According to hybrid DFT (HSE06), interstitial H in wurtzite AlN in P63mc (in the lowest form on its migration path) (remark: not checked against measurements) has a V_rel (q = -1, EF = VBM) of 4.0 Å^3 and a V_rel (q = -1, EF = CBM) of -3.0 Å^3.
At the DFT (r2SCAN) level, N_{i} migration in Al3Sc in Pm-3m, #221 (at the highest saddle for diffusion in three dimensions, N next to 2 Al and 2 Sc) (remark: rough, from a coarse k-mesh) shows a relaxation volume of 11.5 Å^3.
At the RPBE level, Zr_{Ni} in B2 AlNi in Pm-3m, #221 (remark: not checked against measurements) shows a relaxation volume of 17.5 Å^3, a slope of the defect formation energy versus biaxial strain in the (001) plane (tensile positive) of -112 meV/% and a ∂E_form/∂ε for [100] uniaxial loading with free lateral relaxation, tensile strain positive of -34 meV/%.
According to DD-r2SCAN, Si on C's site in 3C-SiC in F-43m (in its lowest form at each charge) (remark: not checked against measurements) has a V_rel (q = +1, EF = VBM) of 14.7 Å^3, a V_rel (q = +1, EF = CBM) of 14.4 Å^3, a ∂E^f/∂ε_biax, (001) plane, tensile ε > 0, q = +1, EF = VBM of -289 meV/%, a strain sensitivity of the defect formation energy under [110] uniaxial tensile stress, signed minimum over orientations (q = +1, Fermi level at VBM) of -181 meV/% and a max ∂E_form/∂ε for [110] uniaxial stress, tension positive, maximum taken over orientations, charge state q = +1, εF = VBM of -125 meV/%.
At the hybrid DFT (HSE06) level, Ar_{i} in HfO4Zr in Pc, #7 (an ordered alloy, in the lowest form on its migration path) (remark: depends on the cell's size; a rival form or path lies close; not checked against measurements) shows a relaxation volume of the defect with charge 0 of 18.9 Å^3.
At the DFT (r2SCAN) level, Pd on Ir's site next to a vacancy of Ir in fcc Ir in Fm-3m (in the lowest form on its migration path) (remark: the same calculation in PBEsol missed its lab check) shows a relaxation volume of -4.7 Å^3.
According to DFT (r2SCAN), F_{i} migration in NTa2 in P-31m, #162 (at the highest saddle for diffusion within the (001) plane, F next to 4 Ta and 2 N) (remark: rough, from a coarse k-mesh) has a relaxation volume of 8.1 Å^3.
According to DD-r2SCAN, the Ga_{Sn}–Va_{O} complex in cassiterite (O2Sn) (in its lowest form at each charge) (remark: not checked against measurements) has a V_rel (q = +2, EF = VBM) of -2.0 Å^3 and a V_rel (q = +2, EF = CBM) of 15.3 Å^3.
According to DFT (r2SCAN), P_{Si} in N2OSi2 in Cmc21, #36 (in its lowest form at each charge) (remark: not checked against measurements) has a V_rel (q = +1, EF = VBM) of -8.3 Å^3, a V_rel (q = +1, EF = CBM) of 2.3 Å^3, a ∂E^f/∂ε_biax, (001) plane, tensile ε > 0, q = +1, EF = VBM of 123 meV/% and a dE_f/dε (uniaxial stress ∥ [100], tensile ε > 0, q = +1, EF = E_VBM) of 59 meV/%.
At the DD-r2SCAN level, Zr_{Si} in c-Si (in its lowest form at each charge) shows a relaxation volume of the defect with charge 0 of 6.8 Å^3, a formation energy sensitivity to equibiaxial tensile strain in the (001) plane for the defect with charge 0, ∂E_form/∂ε of -53 meV/%, a dE_f/dε for uniaxial stress ∥ [110] (ε > 0 in tension, q = 0, min. over orientations) of -86 meV/% and a dE_f/dε for uniaxial stress ∥ [110] (ε > 0 in tension, q = 0, max. over orientations) of 37 meV/%.
According to DD-r2SCAN, the Si_{Hf}–H_{i} complex in HfO2 in Pca21, #29 (in its lowest form at each charge) (remark: not checked against measurements) has a V_rel (q = -1, EF = VBM) of 7.4 Å^3, a V_rel (q = -1, EF = CBM) of 5.6 Å^3, a ∂E^f/∂ε_biax, (001) plane, tensile ε > 0, q = -1, EF = VBM of -177 meV/% and a dE_f/dε (uniaxial stress ∥ [100], tensile ε > 0, q = -1, EF = E_VBM) of -34 meV/%.
At the DFT (r2SCAN) level, Cu_{i} in Al2Cu in I4/mcm, #140 (in an open site, not as a dumbbell, lowest such form found) shows a point-defect relaxation volume from a 96-site supercell calculation of 17.0 Å^3.
According to hybrid DFT (HSE06), As on Ge's site in diamond-cubic Ge in Fd-3m (in its lowest form at each charge) has a V_rel (q = +1, EF = VBM) of 2.2 Å^3, a V_rel (q = +1, EF = CBM) of 10.3 Å^3, a ∂E^f/∂ε_biax, (001) plane, tensile ε > 0, q = +1, EF = VBM of -13 meV/% and a dE_f/dε (uniaxial stress ∥ [110], tensile ε > 0, q = +1, EF = E_VBM) of -6 meV/%.
According to DFT (r2SCAN), off-center substitutional O at the Ru site in Ru2Si in Pnma, #62 (the 4c Ru site whose nearest neighbor is Si at 2.44 Å) (remark: another form has nearly the same energy) has a point-defect relaxation volume from a 192-site supercell calculation of 1.2 Å^3, a shortest defect–Si distance of 1.70 Å, a Δr(O), displacement of the defect atom from the site centre of 1.20 Å and a Bader net charge of the oxygen atom forming the defect of -1.30 e.
According to DFT (r2SCAN), Va_{C} in B1 CTa (remark: not checked against measurements) has a relaxation volume of -1.6 Å^3, a slope of the defect formation energy versus biaxial strain in the (001) plane (tensile positive) of 54 meV/% and a ∂E_form/∂ε for [100] uniaxial loading with free lateral relaxation, tensile strain positive of 23 meV/%.
According to DFT (r2SCAN), Ge on Al's site in Al in Fm-3m (remark: the same calculation in PBEsol missed its lab check) has a relaxation volume of 1.8 Å^3, a slope of the defect formation energy versus biaxial strain in the (111) plane (tensile positive) of -12 meV/% and a ∂E_form/∂ε for [100] uniaxial loading with free lateral relaxation, tensile strain positive of -4 meV/%.